CoPd3O6 (Cmmm)
functional: r²SCAN+U
mean Bader atomic volume of cobalt: 9.7 Å³
mean Bader atomic volume of palladium: 12.7 Å³
mean Bader atomic volume of oxygen: 10.3 Å³